Calculated properties

formula & space group & functional & result \\
\hline
rhombohedral HgZn$_4$STe$_4$ & R3m & Stillinger-Weber (force field) & isotropic shear modulus μ (Hill approximation) 21.56 GPa; polycrystalline Young's modulus (Hill) 57.78 GPa; C$_{11}$ 90.66 GPa; C$_{12}$ 47.55 GPa; C$_{13}$ 42.90 GPa; C$_{33}$ 94.93 GPa \\
VMo3 & Fm-3m & PET-OMat-S (machine-learned potential) & isotropic shear modulus μ (Hill approximation) 92.31 GPa; polycrystalline Young's modulus (Hill) 245.1 GPa; C$_{11}$ 407.4 GPa; C$_{12}$ 151.3 GPa; C$_{44}$ 73.99 GPa; VRH Poisson's ratio 0.327 \\
orthorhombic Ta$_3$V$_2$Ni & Cmmm & PET-OMat-S (machine-learned potential) & isotropic shear modulus μ (Hill approximation) 44.81 GPa; polycrystalline Young's modulus (Hill) 124.5 GPa; max. Γ phonon freq. (computed cell) 234.7 1/cm; mixing enthalpy with respect to Cmmm V$_5$Ni and Cmmm Ta$_5$Ni -10.79 meV atom⁻¹; VRH Poisson's ratio 0.389; polycrystalline longitudinal sound velocity 4.419 km s⁻¹ \\
cubic HoOH & F$\bar{4}$3m & DFT-PBEsol & isotropic shear modulus μ (Hill approximation) 77.33 GPa; polycrystalline Young's modulus (Hill) 181.0 GPa; C$_{44}$ 74.62 GPa; maximum local spin moment 3.839 μB \\